Crystal, System, Functional, Remark, Result
(111)-oriented silicon in which every top surface atom carries one H atom, "etch step (*Si)3Si• + CH2F2(g) → (*Si)3SiF + CH2F(g) (the dangling bond taking F from CH2F2), cell area 1.15 nm²", RPBE//r2SCAN+rVV10, not checked against measurements, energy of adsorption before reaction (negative = favourable) 0.09 eV; E_rxn (non-interacting products minus non-interacting reactants) -0.49 eV; adsorbed product complex energy with respect to the isolated reactants -0.41 eV; desorption energy of the gas-phase product -0.08 eV
"hydroxylated (101) surface of α-cristobalite SiO₂, 4.9 OH nm⁻², all single silanols", "reaction O-HfCl(OH)2* + H2O → O-Hf(OH)3* + HCl (co-reactant's ligand exchange; following O-H* + HfCl4 → O-HfCl3* + HCl and then O-HfCl3* + H2O → O-HfCl2(OH)* + HCl and then O-HfCl2(OH)* + H2O → O-HfCl(OH)2* + HCl; the grafted Hf is bonded to one O and one OH of the surface), 1.63 nm² supercell", r2SCAN+rVV10, not checked against measurements, "ΔE_ads before reaction (negative if bound) -0.82 eV; reaction energy with both reactants and products at infinite separation 0.39 eV; product-complex energy relative to the separated reactants (products adsorbed, not yet desorbed) -0.02 eV; desorption energy of the gaseous product 0.41 eV"